Computed values

1. NiAl (Pm-3m), dissolved Re, rich limits set by the pure elements or spontaneous vacancies, ignoring other compounds: RPBE on r2SCAN geometries (remark: the same calculation in r2SCAN missed its lab check) equilibrium E_a for Ni-vacancy-assisted diffusion from the ground-state site, Ni-rich 4.39 eV, equilibrium E_a for Ni-vacancy-assisted diffusion from the ground-state site, Al-rich 3.28 eV
2. silicon carbide (SiC) (#216), Al substituting for Si at the Si-core Lomer edge dislocation, Burgers vector 1/2⟨110⟩, line along ⟨110⟩, glide plane (001), core structure: 5/7 ring, one defect per 12.3 Å of line: r2SCAN (remark: this method missed its lab check in Si; the crystal between the cell's cores is strongly sheared) segregation energy to the dislocation for charge state -1, sign chosen so that positive means attraction 0.69 eV
3. N diffusion toward the bulk at the Cu(110) surface, 1.8 N atoms/nm², from the lowest-energy site within 2.15 Å below the surface to the lowest-energy site at a depth of 2.15–4.3 Å: r2SCAN+rVV10 + harmonic transition-state theory on rescaled rev-vdW-DF2 geometries and vibrations (remark: the same calculation in rev-vdW-DF2 missed its lab check; a host atom moved far off its site; a whole plane shifted sideways, so it may depend on the slab's size) log10 k (k in s⁻¹) at 200 °C 0.2, log10 k (k in s⁻¹) at 300 °C 2.4, log10 k (k in s⁻¹) at 400 °C 4.0
4. (111) face of bare aluminum, ordered monolayer of the carboxylic acid C5H10O2 (R-COOH → RCOO* + ½ H2, R = butyl), 3.63 molecules/nm², 1 per cell: r2SCAN+rVV10 on rev-vdW-DF2 geometries (remark: not checked against measurements; a thicker slab binds a little more weakly) energy of reaction per attached molecule starting from the unfunctionalised substrate and the gas (negative if downhill) -2.06 eV
5. Cl adatom on Al/Ir-terminated IrAl(110) at an initial I coverage of 3.9 nm⁻², slab cell with a surface area of 1.02 nm²: rev-vdW-DF2 (remark: this method missed its lab check on clean surfaces) E_ad (negative = bound) -2.97 eV, change in E_ads with respect to the pristine surface (positive = less strongly bound) 0.33 eV
6. HfO2 (monoclinic, (001) orientation) on SiO2 (amorphous), Si atom (bonded to 3 O at 1.64 to 1.69 Å and 1 N at 1.67 Å; bonded to the added N; 0.6 Å into the amorphous SiO2 from the interface) at an O vacancy with added N (charge -1; 0.3 Å into the monoclinic HfO2 from the interface) in a stack: HSE06 (remark: one small model of the interface) q_IAO(Si) in the ground state 1.65 e
7. S-substituted anatase TiO2(001) (3.1 O per nm² replaced by S, starting from the bare surface), reaction O(surface) + H2S(g) → S(surface) + H2O(g), 1.28 nm² slab cell: RPBE//r2SCAN+rVV10 (remark: not checked against measurements; the starting surface has a lower form) interval-averaged reaction energy (coverage from 1.6/nm² to the current coverage) -0.17 eV
8. monoclinic zirconium dioxide (#14), complex formed by a tantalum-for-zirconium substitution and a chlorine-for-oxygen substitution, charge +1, spin 1/2, on the O site with 3 Zr at a mean 2.09 Å, about C1 symmetry, nucleus: O with 1 Ta at 2.03 Å and 3 Zr at 2.17 to 2.30 Å, 2.03 Å from the atom with the most spin: DD-PBE0 on HSE06 geometries isotropic hyperfine interaction with the oxygen-17 nucleus -0.81 MHz, axial component of the ¹⁷O hyperfine tensor, (A∥ − A_iso)/2 -8.61 MHz, ¹⁷O quadrupole coupling constant -1.00 MHz, integrated spin magnetization in the atom's Voronoi volume 0.068 electrons